Calculated properties

CuNiSn [I4/mmm]
functional: DFT-PBE
bulk modulus: 119 GPa